Computed values

r2SCAN+rVV10 gives HfTiCr4 (Pmma) a DOS near EF (about ±0.4 eV) of 0.619 states/eV per atom.
DFT-r2SCAN predicts that Ni5AgCu4Bi2 (Cm) (on the lattice of Ni5AgCu4Sn2) has a DOS near EF (about ±0.4 eV) of 0.512 states/eV per atom.
DFT-r2SCAN gives orthorhombic TiWRu3Co2Ni (I212121) a DOS near EF (about ±0.4 eV) of 0.926 states/eV per atom.
TM gives orthorhombic Ti6W5Al (Immm) (under uniaxial strain of +3% in the [100] direction) a DOS near EF (about ±0.4 eV) of 1.115 states/eV per atom.
DFT-r2SCAN predicts that trigonal PdNi8CuSn2 (P3m1) has a DOS near EF (about ±0.4 eV) of 1.116 states/eV per atom.
rev-vdW-DF2 gives trigonal Hf4TiSe5Te5 (P3m1) a DOS near EF (about ±0.4 eV) of 0.331 states/eV per atom.
HSE06+D3(BJ) gives trigonal TaNbS4 (P-3m1) ((0001) biaxial strain, ε = +2%) a DOS near EF (about ±0.4 eV) of 0.591 states/eV per atom, a strain energy Es of 12.10 meV atom⁻¹ and an average in-plane stress (tensile positive) of 5.389 GPa.
DFT-r2SCAN gives orthorhombic Cu2HgSnSe4 (Pmm2) a DOS near EF (about ±0.4 eV) of 0.162 states/eV per atom and a configurational energy (I-42m ordering taken as zero) of 31.51 meV atom⁻¹.
AM05 gives tetragonal Y6Ga3O2 (I4/mmm) a DOS near EF (about ±0.4 eV) of 0.444 states/eV per atom.
DFT-r2SCAN gives cubic Mo2PdNiSi2 (F-43m) a DOS near EF (about ±0.4 eV) of 0.660 states/eV per atom, a spin polarisation near the Fermi level of 48.33 % and a largest single-site spin moment (m_max) of 1.566 Bohr magnetons.
WC gives tetragonal CrGeAl2 (I4/mmm) a DOS near EF (about ±0.4 eV) of 0.565 states/eV per atom, a largest single-site spin moment (m_max) of 1.949 Bohr magnetons, a MAE per atom (> 0 for easy axis) of 0.001 meV atom⁻¹, a MAE density (easy axis if positive) of 0.017 MJ/m³ and an orbital moment m_orb of the most strongly magnetic element of -0.024 Bohr magnetons.
DFT-PBEsol gives monoclinic Pd2AlSn (P21/c) (-2.4% [001] uniaxial strain, lateral dimensions fixed) (remark: doubtful) a DOS near EF (about ±0.4 eV) of 0.265 states/eV per atom and a strain energy Es of 5.999 meV atom⁻¹.
rev-vdW-DF2 gives trigonal ZrSn3S5Te3 (P3m1) (at 1.5 GPa) a DOS near EF (about ±0.4 eV) of 0.331 states/eV per atom.
DFT-PBEsol predicts that hexagonal FeAl5 (P-62m) (spins antiparallel between neighbouring (0001) planes) has a DOS near EF (about ±0.4 eV) of 0.493 states/eV per atom, a largest single-site spin moment (m_max) of 0.000 Bohr magnetons and an energy relative to the ferromagnetically initialized state of -0.11 meV per Fe atom.
rev-vdW-DF2 gives triclinic C4N5S3 (P-1) (at 4 GPa) a DOS near EF (about ±0.4 eV) of 0.151 states/eV per atom.
DFT-r2SCAN predicts that hexagonal Zr3IrCoNiAl3 (P-62c) has a DOS near EF (about ±0.4 eV) of 0.495 states/eV per atom and a configurational energy (P-6 ordering taken as zero) of 4.785 meV atom⁻¹.
DFT-PBEsol predicts that monoclinic Zr4NiPt3Ge4 (Pm) (under uniaxial strain of -3% in the [010] direction) has a DOS near EF (about ±0.4 eV) of 0.306 states/eV per atom, a strain energy Es of 9.059 meV atom⁻¹ and a σ_uniaxial (tensile > 0) of -5.687 GPa.
vdW-DF3-opt1 gives orthorhombic Cu3AgO4 (Fmmm) (remark: doubtful: the average over energy may be far from the value at the Fermi level itself, and can even change the other way) a DOS near EF (about ±0.4 eV) of 0.511 states/eV per atom.
AM05 predicts that Ba3SrNi2As2O12 (P-4m2) has a DOS near EF (about ±0.4 eV) of 0.741 states/eV per atom.
DFT-PBEsol predicts that monoclinic Nb2MoS8 (C2/m) has a DOS near EF (about ±0.4 eV) of 0.512 states/eV per atom.
r2SCAN+rVV10 gives monoclinic Sn3Hg3Se2Te4 (Cm) a DOS near EF (about ±0.4 eV) of 0.367 states/eV per atom.
DFT-PBEsol predicts that tetragonal BaSrCo4P8 (P4/mmm) (at 6 GPa) has a DOS near EF (about ±0.4 eV) of 0.545 states/eV per atom.
DFT-HSE06 gives orthorhombic Ir2Sn (Pnma) a DOS near EF (about ±0.4 eV) of 0.340 states/eV per atom.
HSE12s gives orthorhombic VCrB4 (Pmma) a DOS near EF (about ±0.4 eV) of 0.186 states/eV per atom, a spin polarisation near the Fermi level of 28.93 % and a largest single-site spin moment (m_max) of 2.703 Bohr magnetons.
DFT-HSE06 gives tetragonal Pu3Ga (P4mm) a DOS near EF (about ±0.4 eV) of 0.682 states/eV per atom and a largest single-site spin moment (m_max) of 4.275 Bohr magnetons.
DFT-HSE06 predicts that monoclinic Mn4Pd8MgZnBi2 (C2/m) has a DOS near EF (about ±0.4 eV) of 0.269 states/eV per atom, a spin polarisation near the Fermi level of -4.91 % and a largest single-site spin moment (m_max) of 4.503 Bohr magnetons.
DFT-PBEsol predicts that trigonal HfZr3STe7 (P3m1) has a DOS near EF (about ±0.4 eV) of 0.321 states/eV per atom.
DFT-PBEsol gives cubic Cu4Al (P213) ((001) biaxial strain, ε = +2%) (remark: doubtful) a DOS near EF (about ±0.4 eV) of 0.296 states/eV per atom and a strain energy Es of 4.563 meV atom⁻¹.
SG4 gives orthorhombic NiP (Cmcm) a DOS near EF (about ±0.4 eV) of 0.477 states/eV per atom.
DFT (LDA) predicts that CsIn3 (I-4m2) (-1.5% uniaxial strain along [001], other dimensions held) has a DOS near EF (about ±0.4 eV) of 0.173 states/eV per atom.
DFT-HSE06 predicts that NiPdZn10 (Imm2) (+2.25% uniaxial strain along [010]) has a DOS near EF (about ±0.4 eV) of 0.241 states/eV per atom, a strain energy Es of 2.766 meV atom⁻¹ and a σ_uniaxial (tensile > 0) of 2.984 GPa.
N12 predicts that Ba4Co4SiGe3 (I4mm) (-0.5% biaxial strain in the (001) plane) has a DOS near EF (about ±0.4 eV) of 0.773 states/eV per atom, a strain energy Es of 0.434 meV atom⁻¹ and an average in-plane stress (tensile positive) of -0.467 GPa.